Simulation summary

When Cr₃GaZn₂Se₈ (space group R3̄m, No. 166) is calculated with hybrid DFT (HSE06), the theoretical band gap is 1.23 eV.
We ran DFT (r2SCAN) on Mn₄SrS₈ (space group R3̄m, No. 166) and found that its μ_0M_s is 0.19 T and its P(EF) is 17 %.
We ran DFT (r2SCAN) on Ga₂YBa₃O₈ (space group C2/m, No. 12) and found that its electron effective mass for density of states calculations is 3.3 mₑ, its effective conduction band density of states (300 K) is 1.5e+20 cm^-3, its energy of the next same-spin conduction band above the lowest conduction band is 3.60 eV, its E_CBM(opposite spin) − E_CBM is 2.91 eV, its hole effective mass is 3.3 mₑ and its hole DOS mass mdh is 4.9 mₑ.
When AuAgMg₂Ba (space group I4mm, No. 107) is calculated with DFT (r2SCAN), the mean atomic volume is 25.9 A^3/atom.
We ran DFT (r2SCAN) on Zr₄Li₃F₁₉ (space group P1̄, No. 2) and found that its single-crystal elastic constant C11 is 65.7 GPa, its single-crystal elastic constant C12 is 14.0 GPa, its single-crystal elastic constant C13 is 25.4 GPa, its single-crystal elastic constant C22 is 61.3 GPa, its single-crystal elastic constant C23 is 30.7 GPa and its single-crystal elastic constant C33 is 87.3 GPa.
When Pt₂FeTa (space group P4/mmm, No. 123) is calculated with DFT (r2SCAN), the net magnetization is 0.00 μ_B/atom.
When SrFe₂(PO₄)₂·2H₂O (space group C2/m, No. 12) is calculated with r²SCAN+U, the H–O nearest-neighbor distance is 0.97 Å, the P–O nearest-neighbor distance is 1.52 Å, the Fe–O nearest-neighbor distance is 2.07 Å and the Sr–O nearest-neighbor distance is 2.60 Å.
We ran r²SCAN+rVV10 shifted to the HSE06 gap on C13H8BrI2NO (space group P-1) and found that its threshold energy for direct absorption of 1 per micrometer is 2.85 eV, its theoretical absorption onset energy minus bandgap is 0.10 eV, its threshold energy for direct absorption of 10 per micrometer is 2.99 eV, its α_dir(589 nm) is 0.00 per μm and its ideal solar cell efficiency η (thickness L = 0.5 μm, direct absorption) is 6.3 %.